First-principles data

compound; space group; functional; result
LaAgAuIn; F4̄3m; r2SCAN meta-GGA; "unscreened free-electron (Drude) plasma energy 4.48 eV; lowest-energy plasmon 11.82 eV; localised surface plasmon Q factor (−ε1/ε2) for 633 nm light 0.99; percentage of solar radiation absorbed by an opaque slab 35 %; visible light transmittance of a 10 nm film 45 %; avg. Im ε_inter for λ from 800 to 2500 nm 52"
Ti4InBiN2; P-6m2; r2SCAN meta-GGA; "unscreened free-electron (Drude) plasma energy 4.17 eV; minimum Drude plasma frequency over polarization directions 2.02 eV; lowest-energy plasmon 14.75 eV; localised surface plasmon Q factor (−ε1/ε2) for 633 nm light 0.15; percentage of solar radiation absorbed by an opaque slab 41 %; visible light transmittance of a 10 nm film 25 %"
ZrIrPtIn; I4̄m2; r2SCAN meta-GGA; "unscreened free-electron (Drude) plasma energy 2.09 eV; minimum Drude plasma frequency over polarization directions 1.74 eV; lowest-energy plasmon 14.00 eV; percentage of solar radiation absorbed by an opaque slab 45 %; visible light transmittance of a 10 nm film 17 %; width of the energy range where the principal components of Re ε differ in sign 0.00 eV"
ScZr; Cmcm; r2SCAN meta-GGA; "unscreened free-electron (Drude) plasma energy 3.58 eV; minimum Drude plasma frequency over polarization directions 3.19 eV; lowest-energy plasmon 14.67 eV; percentage of solar radiation absorbed by an opaque slab 42 %; visible light transmittance of a 10 nm film 15 %; width of the energy range where the principal components of Re ε differ in sign 0.00 eV"
Ag₂ZnGaS₄; I4̄; r2SCAN meta-GGA; "unscreened free-electron (Drude) plasma energy 2.09 eV; minimum Drude plasma frequency over polarization directions 1.95 eV; lowest-energy plasmon 1.39 eV; above-plasmon transparency window width 0.00 eV; percentage of solar radiation absorbed by an opaque slab 77 %; visible light transmittance of a 10 nm film 89 %"
Zr₃Cu₄Ga₂; C2/m; r2SCAN meta-GGA; "unscreened free-electron (Drude) plasma energy 3.13 eV; minimum Drude plasma frequency over polarization directions 2.59 eV; lowest-energy plasmon 14.30 eV; localised surface plasmon Q factor (−ε1/ε2) for 633 nm light 0.12; percentage of solar radiation absorbed by an opaque slab 45 %; visible light transmittance of a 10 nm film 31 %"
CrAl₅; R3̄c; r2SCAN meta-GGA; "unscreened free-electron (Drude) plasma energy 3.35 eV; minimum Drude plasma frequency over polarization directions 3.11 eV; lowest-energy plasmon 17.08 eV; percentage of solar radiation absorbed by an opaque slab 36 %; visible light transmittance of a 10 nm film 9 %; width of the energy range where the principal components of Re ε differ in sign 0.00 eV"
BaIn₄; I4/mmm; r2SCAN meta-GGA; "unscreened free-electron (Drude) plasma energy 4.02 eV; minimum Drude plasma frequency over polarization directions 2.54 eV; lowest-energy plasmon 10.57 eV; localised surface plasmon Q factor (−ε1/ε2) for 633 nm light 0.03; percentage of solar radiation absorbed by an opaque slab 37 %; visible light transmittance of a 10 nm film 16 %"
BaAgGa₂Al; I4̄m2; r2SCAN meta-GGA; "unscreened free-electron (Drude) plasma energy 4.74 eV; minimum Drude plasma frequency over polarization directions 4.69 eV; lowest-energy plasmon 11.66 eV; percentage of solar radiation absorbed by an opaque slab 43 %; visible light transmittance of a 10 nm film 21 %; width of the energy range where the principal components of Re ε differ in sign 0.00 eV"
Au₃Ge₂Bi₂; C2/m; r2SCAN+rVV10; "unscreened free-electron (Drude) plasma energy 4.79 eV; minimum Drude plasma frequency over polarization directions 4.33 eV; lowest-energy plasmon 11.80 eV; localised surface plasmon Q factor (−ε1/ε2) for 633 nm light 0.67; percentage of solar radiation absorbed by an opaque slab 30 %; visible light transmittance of a 10 nm film 20 %"
BaNi3Ag2; P6/mmm; r2SCAN meta-GGA; "unscreened free-electron (Drude) plasma energy 3.31 eV; minimum Drude plasma frequency over polarization directions 2.97 eV; lowest-energy plasmon 9.22 eV; localised surface plasmon Q factor (−ε1/ε2) for 633 nm light 0.13; percentage of solar radiation absorbed by an opaque slab 43 %; visible light transmittance of a 10 nm film 28 %"
La₂YS₃; P3̄m1; r2SCAN meta-GGA; "unscreened free-electron (Drude) plasma energy 5.47 eV; minimum Drude plasma frequency over polarization directions 5.32 eV; lowest-energy plasmon 12.08 eV; localised surface plasmon Q factor (−ε1/ε2) for 633 nm light 1.8; percentage of solar radiation absorbed by an opaque slab 33 %; visible light transmittance of a 10 nm film 75 %"
ZrNi₂Ir; P4/mmm; r2SCAN meta-GGA; "unscreened free-electron (Drude) plasma energy 4.18 eV; minimum Drude plasma frequency over polarization directions 3.94 eV; lowest-energy plasmon 8.49 eV; percentage of solar radiation absorbed by an opaque slab 41 %; visible light transmittance of a 10 nm film 10 %; width of the energy range where the principal components of Re ε differ in sign 0.00 eV"
Rh5IrGa6; Immm; r2SCAN meta-GGA; "unscreened free-electron (Drude) plasma energy 4.88 eV; lowest-energy plasmon 19.51 eV; percentage of solar radiation absorbed by an opaque slab 47 %; visible light transmittance of a 10 nm film 27 %; width of the energy range where the principal components of Re ε differ in sign 0.00 eV; avg. Im ε_inter for λ from 800 to 2500 nm 19"
YZrAl2; Pmmm; r2SCAN meta-GGA; "unscreened free-electron (Drude) plasma energy 3.46 eV; minimum Drude plasma frequency over polarization directions 3.19 eV; lowest-energy plasmon 14.84 eV; percentage of solar radiation absorbed by an opaque slab 44 %; visible light transmittance of a 10 nm film 25 %; width of the energy range where the principal components of Re ε differ in sign 0.00 eV"
SrPtAl₂Ge; I4mm; r2SCAN meta-GGA; "unscreened free-electron (Drude) plasma energy 4.59 eV; minimum Drude plasma frequency over polarization directions 3.74 eV; lowest-energy plasmon 14.33 eV; percentage of solar radiation absorbed by an opaque slab 48 %; visible light transmittance of a 10 nm film 20 %; width of the energy range where the principal components of Re ε differ in sign 0.00 eV"